DFT results

## HfPdNi2Ge2 (space group P4mm)
DFT-PBEsol results
ΔH_f: -0.51 eV per atom

## Au2Zn4GeSi (space group P-6m2)
DFT (LDA) results
remark: doubtful: it includes the strain energy of another functional's geometry
ΔH_f: 0.15 eV per atom

## GaPO4 (space group I-4)
DFT-PBEsol results
ΔH_f: -2.19 eV per atom
lab value: GaPO4 (trigonal, P3121): formation enthalpy = -1413 kJ/mol, or -2.441 eV/atom

## In3P2Sb (space group Cm)
SCAN results
remark: doubtful: it includes the strain energy of another functional's geometry
ΔH_f: -0.23 eV per atom

## TaCu2Al (space group P4mm)
DFT (LDA) results
ΔH_f: -0.14 eV per atom

## Hf4GaPb (space group I422)
DFT-r2SCAN results
ΔH_f: -0.25 eV per atom

## SnHf2SiO8 (space group P2/m)
DFT-PBEsol results
ΔH_f: -2.78 eV per atom

## Ca3Zn3BiP2H3 (space group R3)
PBEsol+D3 results
ΔH_f: -0.65 eV per atom

## SrMg2PtIn (space group I4mm)
OFR2 results
ΔH_f: -0.55 eV per atom

## SnGeTe (space group P4/nmm)
MS-PBEl results
ΔH_f: 0.05 eV per atom

## SrCa2Zn (space group P4mm)
DFT (LDA) results
ΔH_f: -0.09 eV per atom

## TiNbCu2Si4 (space group P4mm)
optPBE-vdW results
ΔH_f: -0.37 eV per atom

## InSb3STe3Se2 (space group Cm)
r2SCAN+D3(BJ) results
ΔH_f: -0.30 eV per atom

## KGaSSe (space group C2/m)
DFT-r2SCAN results
remark: doubtful: it includes the strain energy of another functional's geometry
ΔH_f: -1.00 eV per atom

## Na2FeBr4 (space group Cmmm)
DFT-HSE06 results
ΔH_f: -1.45 eV per atom

## Mg3SeO2 (space group Cmc21)
BLYP results
remark: doubtful: it includes the strain energy of another functional's geometry
ΔH_f: -2.31 eV per atom

## CaPd3Au2 (space group P6/mmm)
PET-OMat-S (machine-learned potential) results
ΔH_f: -0.47 eV per atom

## Ga2Al5As5Bi2 (space group R3m)
PET-OMat-S (machine-learned potential) results
ΔH_f: -0.27 eV per atom

## Pt5InGa (space group P4/mmm)
SCAN results
remark: doubtful: it includes the strain energy of another functional's geometry
ΔH_f: -0.46 eV per atom

## YInS2 (space group R-3m)
TM results
ΔH_f: -1.48 eV per atom

## LaYTa2O8 (space group C2)
MACE-MPA-0 (machine-learned potential) results
ΔH_f: -3.42 eV per atom

## AlSn3C3N (space group Pm)
RPA@r2SCAN results
ΔH_f: 0.23 eV per atom

## Cs2K2OBr2 (space group I4/mmm)
vdW-DF-C09 results
ΔH_f: -1.97 eV per atom

## BSiPN4 (space group R3)
r2SCAN+D4 results
ΔH_f: -0.99 eV per atom